Calculated properties

formula	symmetry	case	method	peak τ-scaled power factor σS²/τ at 300 K [×10¹⁰ W/(m K² s)]	peak τ-scaled power factor σS²/τ at 600 K [×10¹⁰ W/(m K² s)]	peak τ-scaled power factor σS²/τ at 900 K [×10¹⁰ W/(m K² s)]
Cs2NaBiCl6	Fm-3m	hole transport	r2SCAN with spin–orbit coupling	18	22	23